Calculated properties

Formula; Space group; System; Functional; Remark; Result; lab value
rhombohedral ordered Mg0.5Zn0.5Se; R3m, #160; -1.5% biaxial strain in the (0001) plane; r2SCAN; -; "Tr(κL)/3 at room temperature 13.91 W/(m K); κ_lat ⊥ c at room temperature 14.66 W/(m K); c-axis lattice thermal conductivity at room temperature 12.41 W/(m K); κl,avg (300 K, no isotope scattering) 14.82 W/(m K)"; -
cubic CaMg3Se4; Pm-3m, #221; -; PET-OMAD-S (machine-learned potential); -; "Tr(κL)/3 at room temperature 7.025 W/(m K); κl,avg (300 K, no isotope scattering) 7.111 W/(m K)"; -
Nowotny–Juza LiMgAs; -; -; r2SCAN; -; "Tr(κL)/3 at room temperature 11.13 W/(m K); κl,avg (300 K, no isotope scattering) 11.40 W/(m K)"; -
tetragonal AgCuIn2Te4; I-4, #82; -; PET-MAD-S 1.6 (machine-learned potential); -; "Tr(κL)/3 at room temperature 3.354 W/(m K); κ_lat ⊥ c at room temperature 3.373 W/(m K); c-axis lattice thermal conductivity at room temperature 3.316 W/(m K); κl,avg (300 K, no isotope scattering) 3.372 W/(m K)"; -
tetragonal AgIn3P2Se2; P-4m2, #115; -; PBEsol; doubtful; "Tr(κL)/3 at room temperature 2.646 W/(m K); κ_lat ⊥ c at room temperature 3.237 W/(m K); κl,avg (300 K, no isotope scattering) 2.656 W/(m K)"; -
orthorhombic ordered Sc0.5Al0.5N; Pmc2_1, #26; +0.75% uniaxial strain along [010]; PET-MAD-S 1.6 (machine-learned potential); doubtful: it relaxed to a cell whose proportions differ from the given one's by over 8%; "Tr(κL)/3 at room temperature 49.46 W/(m K); κl,avg (300 K, no isotope scattering) 49.48 W/(m K)"; -
monoclinic ordered Ge0.25Si0.75; P2/m, #10; -; PET-OMat-S (machine-learned potential); -; "Tr(κL)/3 at room temperature 55.08 W/(m K); κl,avg (300 K, no isotope scattering) 61.61 W/(m K)"; Ge0.25Si0.75 (alloy, amorphous): thermal conductivity 0.76 W/(m K) (film, differential 3-omega)
trigonal GeSi2; P-3m1, #164; -; PET-OMat-S (machine-learned potential); -; "Tr(κL)/3 at room temperature 63.50 W/(m K); κ_lat ⊥ c at room temperature 70.03 W/(m K); c-axis lattice thermal conductivity at room temperature 50.45 W/(m K); κl,avg (300 K, no isotope scattering) 73.00 W/(m K)"; -
cubic ordered Al0.75In0.25N; P-43m, #215; -; r2SCAN; -; "Tr(κL)/3 at room temperature 100.5 W/(m K); κl,avg (300 K, no isotope scattering) 101.1 W/(m K)"; -
rhombohedral Mg2NCl; R-3m, #166; -; PET-OMat-S+D3(BJ) (machine-learned potential); -; "Tr(κL)/3 at room temperature 11.03 W/(m K); κ_lat ⊥ c at room temperature 13.73 W/(m K); c-axis lattice thermal conductivity at room temperature 5.619 W/(m K); κl,avg (300 K, no isotope scattering) 11.63 W/(m K)"; -
cubic ordered MgS0.25Se0.75; Pm-3m, #221; -; PET-OMAD-S (machine-learned potential); -; "Tr(κL)/3 at room temperature 8.820 W/(m K); κl,avg (300 K, no isotope scattering) 8.989 W/(m K)"; -
B3 BeTe; -; -0.5% uniaxial strain along [001]; r2SCAN; -; "Tr(κL)/3 at room temperature 79.88 W/(m K); κ_lat ⊥ c at room temperature 80.44 W/(m K); c-axis lattice thermal conductivity at room temperature 78.75 W/(m K); κl,avg (300 K, no isotope scattering) 161.2 W/(m K)"; -